Simulation summary

When the gas-phase dissociative electron attachment e⁻ + SiMe2(OSiMe3) → SiMe(OSiMe3) + CH3⁻ is calculated with PBE0-D3(BJ)//ωB97X-D3(BJ) (remark: not checked against measurements), the thermochemical threshold energy at 0 K is 2.52 eV.